r²SCAN with a full core hole predicts that an O atom (neighbours Zn at 1.90 Å (which has 3 O), Zn at 2.00 Å (4 O), In at 2.17 Å (5 O); 2.03 Å from the defect) at an O vacancy (charge +2; the missing O was bonded to 1 In and 3 Zn; nearest metals Zn at 2.2 Å, In at 2.2 Å, Zn at 2.4 Å, Zn at 2.5 Å and Zn at 3.3 Å) in InGaZnO4 (amorphous) (remark: such values missed their lab check; a learned potential made the glass) has a shift in the O K-edge absorption threshold with respect to the same atom without the defect of 0.03 eV and a change in oxygen K-edge X-ray absorption centroid energy from that of the same atom without the defect of -0.75 eV.